First-principles data

An ordered monolayer of the phosphonic acid C6H6F9O3P (R-PO(OH)2 → RPO3H* + ½ H2, R = 1H,1H,2H,2H-perfluorohexyl) on pristine RuAl(110) (2.66 × 10¹⁴ molecules/cm², 1 per cell) was studied in rev-vdW-DF2 (remark: this kind of calculation missed its lab check; r2SCAN+rVV10's magnetism here may be an artefact; such changes were mostly too negative), where its ΔΦ equals -0.04 eV.